DFT results

Pd(111)/wz-Ga<sub>0.67</sub>Sc<sub>0.33</sub>N(0001)/Pd(111) heterostructure under short-circuit conditions, 8 cation planes thick, ordered alloy with zigzag chains of the rarer cation, fcc Pd strained to fit the film, abrupt single-domain model, at the interface that the polarization points away from by r²SCAN+rVV10 (remark: not checked against measurements) -> areal density of contacts from the film's N to the electrode's Pd 10.6 per nm², shortest length of contacts from the film's N to the electrode's Pd 2.07 Å, mean length of contacts from the film's N to the electrode's Pd 2.08 Å, areal density of contacts from the film's Sc to the electrode's Pd 14.1 per nm², shortest length of contacts from the film's Sc to the electrode's Pd 2.69 Å, mean length of contacts from the film's Sc to the electrode's Pd 3.38 Å